Calculated properties

compound  space group  method  result
Ga3AlP2AsSb  Pmm2  PET-MAD-S 1.6+D3(BJ) (machine-learned potential)  G_Hill 41.16 GPa; modulus of elasticity (Hill average) 103.0 GPa; highest zone-center phonon frequency of the computed cell 405.6 cm-1; Ga4P2AsSb–Al4P2AsSb mixing energy (Pmm2 endmembers as reference) -11.08 meV per atom; Poisson's ratio (Voigt–Reuss–Hill average) 0.252; Vickers hardness (empirical model) 6.214 GPa
PdNb6Ta  Pm-3  MACE-MPA-0 (machine-learned potential)  G_Hill 52.06 GPa; modulus of elasticity (Hill average) 141.9 GPa; C11 268.1 GPa; C12 125.5 GPa; C44 42.10 GPa; Poisson's ratio (Voigt–Reuss–Hill average) 0.363